Task: estimate the a collision-limit estimate on ωB97M-V//PBE0-D3(BJ) result for the gas-phase reaction [Al(OMe)3]2 → 2 Al(OMe)3 (remark: not checked against measurements).
Answer: log10 k∞ (s⁻¹), upper bound, 200 °C -9.8, log10 k∞ (s⁻¹), upper bound, 300 °C -4.7 and log10 k∞ (s⁻¹), upper bound, 400 °C -1.1

Q: What does r2SCAN+rVV10 give for the reaction Hf(OiPr)* + 3 F* → Hf vacancy + HfF3(OiPr)(g) at a top Hf atom (originally bonded to 6 F) on HfF4(100) (1.52 nm² cell) (remark: not checked against measurements)?
A: The E_des(etch product) is 4.15 eV.

Q: What does rev-vdW-DF2 give for the surface reaction CH3CHNH_ads → CH3CNH_ads + H_ads on single-crystal Rh(111) (remark: not checked against measurements)?
A: The reaction energy with each species adsorbed separately is -0.37 eV.

Task: estimate the B2GP-PLYP-D3(BJ)//ωB97X-D3(BJ) result for the electron-capture-induced dissociation of vapor-phase Pt(CO) into CO and Pt⁻ (remark: not checked against measurements; includes a large, rough spin-orbit shift).
Answer: Eth (thermochemical, 0 K) 1.07 eV

Task: estimate the r2SCAN ΔSCF on r2SCAN+rVV10 geometries result for an S atom (in CH3S; bonded to C, and to Si of the surface) of reacted MeSH (split into CH3S (on Si) and H (on Si)) on bare Si(100), with buckled dimers (p(2×2)) (coverage 0.85 per nm²) (remark: its lab check passed, but had no case like this; other products may be lower).
Answer: S 2p3/2 core-electron binding energy (CEBE) from the adsorbate-free substrate's vacuum level on a scale anchored to one measured line 167.28 eV

Task: estimate the r2SCAN+rVV10 result for one In atom on free-standing monolayer 1T-PtSe2 with one Se vacancy in the upper face (at its deepest site).
Answer: out-of-plane position relative to the sheet centre plane 1.71 Å, net Bader charge of In 0.71 e, In magnetic moment (Hirshfeld) 0.57 μB, M_tot 3 μB and r_min(In–Pt) 2.74 Å

Q: What does ωB97M-V//r2SCAN+rVV10 give for BCl3 adsorbed on bare GaAs(110) (coverage 0.74 per nm², intact) (remark: the same calculation in r2SCAN+rVV10 missed its lab check)?
A: The E_slab+ads − E_slab − E_ads,free is -1.13 eV.

Task: estimate the HSE06 on r2SCAN geometries result for an In atom (with a share of the trapped electrons; neighbours O at 2.09, 2.17, 2.23 and 2.46 Å; nearest metal In at 2.96 Å; 2.99 Å from the defect) at interstitial H (charge -1; as a hydroxyl; nearest metals Ga at 2.5 Å, In at 2.6 Å, Zn at 2.8 Å, In at 3.0 Å and In at 3.1 Å) in amorphous InGaZnO4 with a low mass density of 5.24 g cm⁻³ (remark: such values missed their lab check, which had only other elements; a learned potential made the glass; metals trap two of the electrons, and in HSE06 such forms are almost never as stable as charge +1).
Answer: C_Q (e²qQ/h) of ¹¹⁵In -167 MHz and quadrupole asymmetry parameter η 0.63

Task: estimate the LDA on r2SCAN geometries result for 1/2[1-10](111) slip in GaSb (gallium(III) antimonide) in F-43m (in the shuffle set, with 10×10²⁰ free holes per cm³) (remark: not checked against measurements).
Answer: unstable stacking energy, atoms relaxed laterally as well as along the fault normal 829 mJ/m²

Task: estimate the HSE06 (partly with r2SCAN force constants) + T-matrix and Boltzmann transport result for Ga on In's site in bixbyite In2O3 in Ia-3 (S6-symmetric In site, charge +2, no free-carrier scattering, 1e20 defects/cm³) (remark: the same calculation in r2SCAN missed its lab check on dopants that give free carriers; the defect's scattering is probably a little low; rough, as an atom is too loosely held to be harmonic).
Answer: lattice contribution to the thermal conductivity at 200 K 13.4 W/m-K, lattice contribution to the thermal conductivity at 400 K 7.19 W/m-K and lattice contribution to the thermal conductivity at 600 K 5.22 W/m-K

Task: estimate the r2SCAN ΔSCF on r2SCAN+rVV10 geometries result for a C atom (bonded to 2 N and C; one of 2 alike) of gaseous (N,N'-diisopropylacetamidinato)copper dimer ([Cu(iPr-amd)]2) (isolated molecule) (remark: its lab check passed, but lacked some of these elements).
Answer: EB(C 1s) (E_vac = 0, calibrated to one experimental line) 291.31 eV, ΔBE(C 1s) vs. gas-phase CH4 (reference C bonded to 4 H) 0.47 eV, C 1s initial-state shift vs. C bound to 4 H in CH4(g) 2.31 eV and core-hole screening part of the C 1s CLS relative to C coordinated to 4 H in an isolated CH4 molecule -1.84 eV

Task: estimate the ωB97X-D3(BJ) result for gaseous EtPO3H2 (name: ethylphosphonic acid).
Answer: R_C–H 1.100 Å, d(C–C) 1.530 Å, R_C–P 1.789 Å, shortest distance between bonded phosphorus and oxygen atoms 1.469 Å, max. P-O bond distance 1.603 Å and R_O–H 0.967 Å

Q: What does ωB97M-V//ωB97X-D3(BJ) give for the gas-phase dissociation Nb(NEt2)3⁺ (rearranged) → Nb(NEt2)2 + NEt2⁺ (rearranged) (remark: not checked against measurements)?
A: The dissociation energy at 0 K is 3.54 eV.

Task: estimate the r2SCAN+rVV10 result for F adatom on a freestanding GaS monolayer (remark: the same atoms are lower as another defect; not checked against measurements).
Answer: zero-charge defect formation energy, F2 gas reservoir -1.55 eV

Q: What does r2SCAN give for the HCP Ru (0001)/BCC Mo (110) heterostructure (listed from the bottom up, matched at 12:11 surface cells, strained by up to 2%, each crystal's close-packed rows turned from the last one's by 14°) (remark: an idealized interface)?
A: The interlayer distance between the lower Ru and the upper Mo is 2.27 Å and the closest Ru–Mo contact between the ruthenium below and the molybdenum above is 2.44 Å.

Q: What does a collision-limit estimate on PBE0-D3(BJ) give for the gas-phase reaction Rh(iPr-amd)(cod) → Rh(iPr-amd) + cod (cod: 1,5-cyclooctadiene, iPr-amd: N,N'-diisopropylacetamidinato) (remark: not checked against measurements; the functionals disagree widely; a ground state's spin is unsure)?
A: The log10 k∞ (s⁻¹), upper bound, 200 °C is -18.5, the log10 k∞ (s⁻¹), upper bound, 300 °C is -11.6 and the log10 k∞ (s⁻¹), upper bound, 400 °C is -6.8.